Calculated properties

Calculations on the (100) facet of BaAu₂SnSb (space group I4̄m2, #119) (4.7 Å slab) with r2SCAN+D3(BJ)-ATM yield a WF of 3.52 eV.
With r2SCAN, we obtain for the (010) surface of Zr2Co2Al (space group Immm) (10.4 Å film) a WF of 4.19 eV.
Calculations on the (112̄0) facet of SrScPt₂Ga₂ (space group P3̄m1, #164) (8.8 Å slab) with N12 yield a WF of 3.26 eV.
Calculations on the (112̄0) facet of CrWN₂ (space group R3m, #160) (7.1 Å slab) with r2SCAN (remark: not the ground state) yield a WF of 4.51 eV.
With PBEsol, we obtain for a (110) thin film of Mn₂CoZn (~8 Å thick, outermost Zn replaced by Mg) a WF of 3.63 eV.
Calculations on the (112̄0) facet of Zr₂S₃ (space group R3̄, #148) (12.3 Å slab) with PBEsol yield a WF of 4.61 eV.
Calculations on a (101̄0) thin film of Ti₆NiAs₂ (thickness: approx. 12 Å, indexing: ordered cell, substitution: Hf for outermost Ti) with HSE06 (remark: doubtful) yield a WF of 3.58 eV.
With PBEsol, we obtain for the (112̄0) facet of AuCoO₂ (space group R3̄m, #166) (12.9 Å slab) (remark: doubtful) a WF of 4.85 eV.
With PBEsol, we obtain for the (001) surface of La3FeC3 (space group Cmcm) (8.2 Å film) a WF of 2.87 eV.
With SOGGA, we obtain for the (110) facet of PtCu₂Al (space group F4̄3m, #216) (8.4 Å slab) a WF of 4.88 eV.
With r2SCAN+SOC, we obtain for the (110) facet of Ta₅W₄Ru (space group P4/mmm, #123) (4.5 Å slab) a WF of 4.64 eV.
With PBEsol, we obtain for the (110) facet of ZrAgZn₂ (space group Fm3̄m, #225) (4.5 Å slab) a WF of 4.18 eV.
Calculations on a (010) thin film of MgZrNi₂ (thickness: approx. 10 Å, indexing: ordered cell, substitution: In for outermost Mg) with BEEF-vdW yield a WF of 4.25 eV.
Calculations on the (110) facet of BaSrPdAg (space group F4̄3m, #216) (16.2 Å slab) with r2SCAN yield a WF of 2.16 eV.
Calculations on a (101̄0) thin film of Ba₂LaAg₆ (thickness ≈ 7 Å, indexed as {11-20} in the underlying hexagonal cell) with HISS yield a WF of 2.81 eV.
Calculations on the (100) facet of W₂Mo (space group I4/mmm, #139) (11.0 Å slab) with r2SCAN+SOC yield a WF of 4.02 eV.
Calculations on the (110) facet of Ta₄MoVC₆ (space group C2/m, #12) (8.8 Å slab) with r2SCAN+rVV10 yield a WF of 3.80 eV.
Calculations on the (101̄0) facet of BaGa₅ (space group P6/mmm, #191) (7.9 Å slab) with BEEF-vdW yield a WF of 4.11 eV.
With HSE06, we obtain for the (101) facet of V₅Pt₄Ni (space group P4/mmm, #123) (7.9 Å slab) a WF of 4.46 eV.
With PBEsol, we obtain for the (010) facet of HfZrBi (space group Pnma, #62) (7.8 Å slab) a WF of 3.60 eV.
Calculations on a (010) thin film of Ta₂NbP (thickness: approx. 14 Å, indexing: ordered cell, substitution: Zr for outermost Nb) with PBEsol yield a WF of 3.90 eV.
With N12, we obtain for the (100) facet of Pt₇AlGe₂ (space group I4/mmm, #139) (6.0 Å slab) a WF of 4.71 eV.
With HSE06, we obtain for the (112̄0) facet of Ta₇Mo (space group R3̄m, #166) (6.9 Å slab) a WF of 4.90 eV.
With BLYP, we obtain for a (100) thin film of LaCoNiP₂ (~8 Å thick, outermost La replaced by Y) a WF of 3.64 eV.